Computed values

Task: estimate the binary-encounter-Bethe (BEB) theory on Hartree-Fock orbitals with an ωB97M-V threshold result for gaseous OsS (name: osmium monosulfide) (remark: not checked against measurements; Hartree-Fock's electronic state may differ from DFT's).
Answer: total electron impact ionisation cross-section at 10 eV 0.280 Å², total electron impact ionisation cross-section at 12 eV 1.33 Å², total electron impact ionisation cross-section at 15 eV 2.90 Å², total electron impact ionisation cross-section at 20 eV 5.23 Å², total electron impact ionisation cross-section at 30 eV 7.86 Å² and total electron impact ionisation cross-section at 50 eV 9.50 Å²